Calculated properties

Task: estimate the AM05 result for galena (lead sulfide) (P = 1 GPa).
Answer: electron effective mass 0.14 mₑ
Measurements on PbS (Fm-3m) find an electron mass of 0.16 m_e (300 K, n-type, 1-17e17 cm-3, apparent Faraday mass assuming spherical energy surfaces, Faraday rotation).

Q: What does r2SCAN meta-GGA give for Pb₂Zn₂S₃Se (space group P3m1)?
A: The electron effective mass is 0.77 mₑ.

Task: estimate the DFT (PBE) result for SrZrO3 (space group Cm).
Answer: electron effective mass 1.36 mₑ

Q: What does rev-vdW-DF2 give for WMoSe₃Te (space group P3m1) (remark: doubtful)?
A: The electron effective mass is 0.76 mₑ.